gas-phase reaction Ta(OEt)5 + H2 → TaH(OEt)4 + EtOH | transition-state theory on ωB97M(2)//PBE0-D3(BJ) (remark: not checked against measurements; the saddle lies below the separated products) | log10(k′/s⁻¹), with k′ the pseudo-first-order rate constant at 100 Pa co-reactant and 200 °C: -9.2 | log10(k′/s⁻¹), with k′ the pseudo-first-order rate constant at 100 Pa co-reactant and 300 °C: -7.0 | log10(k′/s⁻¹), with k′ the pseudo-first-order rate constant at 100 Pa co-reactant and 400 °C: -5.4
gas-phase reaction Ni(dmap)2 + H2O → Ni(OH)(dmap) + Hdmap, dmap: 1-dimethylamino-2-propoxo | transition-state theory on ωB97M-V//PBE0-D3(BJ) (remark: not checked against measurements; the saddle lies below the separated products; unsure, as CCSD(T) disagrees; a ground state's spin is unsure; spin-contaminated; the products need a change of spin; the barrier from the reactants' complex may be much higher) | log10(k′/s⁻¹), with k′ the pseudo-first-order rate constant at 100 Pa co-reactant and 200 °C: -1.2 | log10(k′/s⁻¹), with k′ the pseudo-first-order rate constant at 100 Pa co-reactant and 300 °C: -0.5 | log10(k′/s⁻¹), with k′ the pseudo-first-order rate constant at 100 Pa co-reactant and 400 °C: -0.1
gas-phase reaction TiH4 + H2S → TiH3(SH) + H2 | transition-state theory on CCSD(T)//ωB97M-V (remark: not checked against measurements; the reactants first form a complex; a lower saddle may have been missed; the barrier from the reactants' complex may be much higher; at the collision or kT/h limit) | log10(k′/s⁻¹), with k′ the pseudo-first-order rate constant at 100 Pa co-reactant and 200 °C: 6.9 | log10(k′/s⁻¹), with k′ the pseudo-first-order rate constant at 100 Pa co-reactant and 300 °C: 6.9 | log10(k′/s⁻¹), with k′ the pseudo-first-order rate constant at 100 Pa co-reactant and 400 °C: 6.8
the gas-phase reaction ZnH2 + H2S → ZnH(SH) + H2 | transition-state theory on r²SCAN-D4//PBE0-D3(BJ) (remark: not checked against measurements; the barrier from the reactants' complex may be much higher) | log10(k′/s⁻¹), with k′ the pseudo-first-order rate constant at 100 Pa co-reactant and 200 °C: -0.1 | log10(k′/s⁻¹), with k′ the pseudo-first-order rate constant at 100 Pa co-reactant and 300 °C: 0.7 | log10(k′/s⁻¹), with k′ the pseudo-first-order rate constant at 100 Pa co-reactant and 400 °C: 1.3
gas-phase reaction AsCl3 + H2O → AsCl2(OH) + HCl | transition-state theory on CCSD(T)//PBE0-D3(BJ) (remark: not checked against measurements; the barrier from the reactants' complex may be much higher) | log10(k′/s⁻¹), with k′ the pseudo-first-order rate constant at 100 Pa co-reactant and 200 °C: -5.5 | log10(k′/s⁻¹), with k′ the pseudo-first-order rate constant at 100 Pa co-reactant and 300 °C: -4.1 | log10(k′/s⁻¹), with k′ the pseudo-first-order rate constant at 100 Pa co-reactant and 400 °C: -3.1
gas-phase reaction Sb(OEt)3 + NH3 → Sb(NH2)(OEt)2 + EtOH | transition-state theory on PBE0-D3(BJ) (remark: not checked against measurements; the barrier from the reactants' complex may be much higher) | log10(k′/s⁻¹), with k′ the pseudo-first-order rate constant at 100 Pa co-reactant and 200 °C: -5.7 | log10(k′/s⁻¹), with k′ the pseudo-first-order rate constant at 100 Pa co-reactant and 300 °C: -4.5 | log10(k′/s⁻¹), with k′ the pseudo-first-order rate constant at 100 Pa co-reactant and 400 °C: -3.5
gas-phase reaction TiI4 + SiH4 → TiHI3 + SiH3I | transition-state theory on PBE0-D3(BJ) (remark: not checked against measurements; the saddle lies below the separated products) | log10(k′/s⁻¹), with k′ the pseudo-first-order rate constant at 100 Pa co-reactant and 200 °C: -7.2 | log10(k′/s⁻¹), with k′ the pseudo-first-order rate constant at 100 Pa co-reactant and 300 °C: -5.4 | log10(k′/s⁻¹), with k′ the pseudo-first-order rate constant at 100 Pa co-reactant and 400 °C: -4.1
the gas-phase reaction Rh(Me-amd)3 + NH3 → Rh(NH2)(Me-amd)2 + HMe-amd, Me-amd: N,N'-dimethylacetamidinato | transition-state theory on ωB97M(2)//PBE0-D3(BJ) (remark: not checked against measurements; the saddle lies below the separated products; the reactants first form a complex; the barrier from the reactants' complex may be much higher) | log10(k′/s⁻¹), with k′ the pseudo-first-order rate constant at 100 Pa co-reactant and 200 °C: -5.2 | log10(k′/s⁻¹), with k′ the pseudo-first-order rate constant at 100 Pa co-reactant and 300 °C: -2.6 | log10(k′/s⁻¹), with k′ the pseudo-first-order rate constant at 100 Pa co-reactant and 400 °C: -0.9